Computed values

Formula & Symmetry & Case & Method & Remark & Electron band mass [m_e] & experiment \\
\hline
tetragonal Na$_{3}$ScF$_{2}$I$_{4}$ & I4/mmm, no. 139 & - & r²SCAN & doubtful & 2.93 & - \\
6H-SiC & P6$_{3}$mc & ε = +1% along [11$\bar{2}$0], all other strain components zero & GFN1-xTB (tight binding) & doubtful & 0.61 & unstrained SiC (6H, P63mc): electron mass = 0.69 m_e \\
orthorhombic CrMgO$_{4}$ & Cmcm & -2% uniaxial deformation along [001] & optB88-vdW & - & 2.74 & - \\
tetragonal SnCdO$_{2}$ & P4mm & under 4.5 GPa & rev-vdW-DF2 & doubtful: the gap is so narrow that the bands may be inverted & 0.35 & - \\
triclinic BiLi$_{2}$AsF$_{12}$ & P$\bar{1}$ & ε = +1% along [001], all other strain components zero & GGA-PBE & - & 2.01 & - \\
orthorhombic NbPb$_{2}$ScO$_{6}$ & Amm2 & -1.5% biaxial (001) strain at constant perpendicular cell length & BLYP & - & 1.05 & - \\
cinnabar-type HgO & P3121 & - & PBE+D3(BJ) & - & 1.88 & - \\
trigonal MoSeS & P$\bar{3}$m1 & (0001) in-plane biaxial strain of -1.6% & LDA & doubtful & 0.56 & - \\
tetragonal CdZnMg$_{2}$O$_{4}$ & P$\bar{4}$m2 & ε = +2% along [110], all other strain components zero & RPBE & - & 0.25 & - \\
GaAlAsSb & R3m & - & GGA-PBE & doubtful: the gap is so narrow that the bands may be inverted & 0.04 & - \\
trigonal PtSn$_{2}$S$_{6}$ & P$\bar{3}$m1 & - & PBE+D3(BJ) & - & 0.42 & - \\
rhombohedral Sn$_{2}$Rb$_{2}$O$_{3}$ & R$\bar{3}$m & - & GGA-PBE & - & 0.33 & - \\
trigonal ZnMg$_{2}$O$_{3}$ & P$\bar{3}$m1 & (0001) in-plane biaxial strain of +2% & revPBE+U+D4 & - & 0.35 & - \\
CdHgZn3Te5 & Cm & +3% uniaxial strain along [001] & GGA-PBEsol & - & 0.05 & - \\
tetragonal NiIn$_{2}$F$_{4}$ & I4/mmm & - & r²SCAN & not the ground state; doubtful & 0.59 & - \\
monoclinic TiHfO$_{4}$ & C2/m & - & r²SCAN & - & 0.90 & - \\